gaseous GaCpCl2, name: dichloro(cyclopentadienyl)gallium / ωB97M-V//ωB97X-D3(BJ) / Ga 4s share of the extra electron's orbital in the rearranged anion: 33 % / Ga 4p share of the extra electron's orbital in the rearranged anion: 26 % / Cl 3p share of the extra electron's orbital in the rearranged anion: 19 % / C 2p share of the extra electron's orbital in the rearranged anion: 15 % / share of the extra electron's orbital in the rearranged anion that lies outside the free atoms' occupied shells: 7 % / root-mean-square radius of the extra electron's orbital in the rearranged anion: 2.1 Å